Calculated properties

Task: estimate the r2SCAN-D4//ωB97X-D3(BJ) result for the reaction of WF₆ with HI to form WF₅I and HF in the gas phase (remark: the same calculation in ωB97M-V missed its lab check on transition metals' reaction enthalpies).
Answer: reaction enthalpy at 298 K 60.7 kJ/mol

Q: What does r2SCAN give for a Si vacancy near the interface of SiO2 on Si0.75Ge0.25(001) strained to Si (4.8 Å into the Si0.75Ge0.25 from interface 2, at a site bonded to 1 Ge + 3 Si) (remark: one site in one model; a nearby site is lower; a lower state of another sort isn't counted; the same calculation in HSE06 missed its lab check)?
A: The transition level above valence band of Si0.75Ge0.25 (0/-1) is 0.29 eV.

Task: estimate the optB86b-vdW result for a bilayer of WSSe (S-W-Se from the bottom) on WSSe (Se-W-S from the bottom) in AbA BaB stacking (stacking order: bottom → top, anions: uppercase) (remark: not checked against measurements).
Answer: valence band maximum relative to the vacuum above -4.750 eV and conduction band minimum relative to the vacuum above -3.600 eV

Q: What does harmonic transition-state theory on rev-vdW-DF2 give for CNH* dissociation to CN* + H* on the HfN(100) surface exposing both Hf and N (remark: this method missed its lab check on barriers; the program warned about an electronic state)?
A: The log10 of the forward rate constant in s⁻¹ (200 °C) is 5.8, the log10 of the forward rate constant in s⁻¹ (300 °C) is 7.2, the log10 of the forward rate constant in s⁻¹ (400 °C) is 8.1 and the log10 of the backward rate constant in s⁻¹ (300 °C, per site at unit coverages) is -2.0.

Q: What does PBEsol give for a 4-atom Rh cluster on bare RuO2(110) (lowest form found, unreacted with the surface) (remark: the same calculation in r2SCAN+rVV10 missed its lab check; the slab's magnetism may be an artefact; its magnetic state differs between methods)?
A: The energy per atom relative to the bulk metal is 1.58 eV, the binding energy per atom against free atoms (positive if bound) is 5.09 eV and the energy to split into adsorbed clusters of 2 and 2 atoms is 2.13 eV.

Q: What does r2SCAN with semicore states give for an O atom (bonded to 1 Ga and 2 Zn at 1.83 to 1.95 Å) in amorphous Ga-Zn oxide (Ga:Zn = 2:1) (defect-free, quenched sample 2) (remark: such values missed their lab check; a learned potential made the glass)?
A: The quadrupole coupling C_Q of ¹⁷O is 5.59 MHz.

Q: What does ωB97M-V//ωB97X-D3(BJ) give for the gas-phase dissociation PCl2(OSiMe3)⁻ → PCl2⁻ + OSiMe3 (remark: not checked against measurements)?
A: The dissociation energy at 0 K is 3.72 eV.

Task: estimate the HSE06 result for titanium oxide (Ti₃O) (space group P3̄1c, #163) (geometry optimized at the r²SCAN level).
Answer: ballistic conductance per area (across the (0001) plane) 0.203 ×10¹⁵ S/m², ballistic conductance per area (across the (10-10) plane) 0.121 ×10¹⁵ S/m², ballistic conductance per area (across the (11-20) plane) 0.123 ×10¹⁵ S/m² and ballistic conductance per area (across the (10-11) plane) 0.148 ×10¹⁵ S/m²

Task: estimate the HISS result for amorphous indium zinc oxide (1:5 In:Zn) with one O replaced by N (at an O site with original Zn–O bond lengths of 1.96, 1.99, 2.01 and 2.09 Å) (remark: a learned potential made the glass; not checked against measurements, and a related check on crystals missed; a single hole may be bound too weakly; one site in one model).
Answer: effective correlation energy U -0.21 eV

Q: What does B2GP-PLYP-D3(BJ)//ωB97X-D3(BJ) give for electron-impact cracking of GeHCl gas to GeCl⁺ + H + 2e⁻ (remark: not checked against measurements)?
A: The thermochemical threshold energy at 0 K is 10.04 eV.

Task: estimate the ωB97M-V/SMD//B3LYP-D4 result for the intermediate in the aqueous cleavage of the Si-O bond of Si(OSi(OH)3)2F-OSi(OH)3 (a cluster model of SiO2) by HF with H3O⁺ (3 further explicit waters, etchant at 1 mol/L, its parts already together, associative path; at this point: adduct).
Answer: Si-O Wiberg bond order (bond to the leaving group) 0.66, intrinsic atomic orbital charge on the central Si 1.98 e and intrinsic atomic orbital charge on the leaving O -1.02 e

Q: What does r2SCAN give for an O atom (bonded to 1 Ga and 2 Zn; 2.90 Å from the defect) at an O vacancy (charge 0; the missing O was bonded to 1 Ga and 2 Zn; nearest metals Ga at 1.6 Å, Zn at 1.6 Å, Zn at 1.7 Å, Zn at 3.2 Å and Ga at 3.3 Å) in amorphous Ga-Zn oxide (Ga:Zn = 1:5) (remark: such values missed their lab check; a learned potential made the glass)?
A: The quadrupole coupling C_Q of ¹⁷O is 4.55 MHz and the field-gradient asymmetry η is 0.26.

Q: What does r2SCAN give for a freestanding 1.27-nm-diameter nanowire oriented along the [110] direction of Mo (space group Im3̄m, #229) (36 atoms/cell) (remark: this method missed its lab check on elements' work functions)?
A: The work function is 3.87 eV.

Q: What does r2SCAN+rVV10 give for the ligand transfer F* + GeCl4 → Cl* + GeFCl3, which hands Cl to a top In atom (originally bonded to 6 F) on InF3(01-12) (1.17 nm² cell) (remark: not checked against measurements)?
A: The adsorption energy before reaction (negative if bound) is -0.59 eV, the reaction energy (from the separated reactants to the separated products) is -0.24 eV, the reaction energy (from the separated reactants to the adsorbed products, before desorption) is -0.60 eV and the desorption energy of the gaseous product is 0.36 eV.

Q: What does LDA + Kubo-Greenwood on PBEsol geometries give for randomly distributed Cl_N substitutional defects in zirconium nitride (ZrN) (space group Fm3̄m, #225) (N-site fraction 24%, overall site fraction 12.0/100, no phonons, direction-averaged) (remark: not checked against measurements)?
A: The residual resistivity is 76.7 μΩ cm and the residual resistivity per defect concentration is 6.4 μΩ cm per % of sites.

Q: What does PBEsol give for t-phase Hf₀.₅Zr₀.₅O₂ (P42/nmc) with 3.12% Sr (cation-site basis) and 1.56% compensating O vacancies (O-site basis) (epitaxial constraint: polar phase (111), biaxial strain +1%, orientation of lowest energy for this phase, 1 SQS, Zr₁₆Hf₁₅SrO₆₃) (remark: not checked against measurements; the tetragonal cell is distorted, and is tetragonal only on average)?
A: The mean optical permittivity is 5.30.